formula & space group & system & functional & mean width of the phonons, as a share of their frequency, at 300 K by the Boltzmann equation in r2SCAN [%] \\
\hline
Zn3Mo2O9 & P21/m & - & Boltzmann equation in r²SCAN & 9.46 \\
Pb₂SeS & R3̄m & - & Boltzmann equation in r²SCAN & 11.45 \\
RbAg₂Te₂ & I4/mmm & temperature: 300, grain: 20 & Boltzmann equation in r²SCAN+rVV10 & 10.14 \\
hafnium tungstate & P2₁3 & - & Boltzmann equation in r²SCAN & 9.31 \\
CsK(BH₄)₂ & R3̄m & - & Boltzmann equation in r²SCAN & 33.40 \\
Mg₃Hg₂Se₅ & I4̄m2 & - & Boltzmann equation in r²SCAN+rVV10 & 8.95 \\
In₆Se₇ & P2₁/m & - & Boltzmann equation in r²SCAN & 9.10 \\
In₈Sb₇As & F4̄3m & - & Boltzmann equation in r²SCAN & 1.10 \\